Computed values

Calculations on CdCl₆Cs₂Hg [Fm-3m] with DFT-LDA (remark: doubtful: the cell and its end members may not have kept one structure) yield a mixing energy relative to CsCdCl₃ and CsHgCl₃ in the Pm-3m structure of 2.017 meV per atom.
With DFT (PBE), we obtain for a (11-20) slab of MgSiN₂ (magnesium silicon nitride) [R-3m] (7.1 Å film) (remark: doubtful: it includes the strain energy of another functional's geometry) a surface energy of 2.34 J/m2.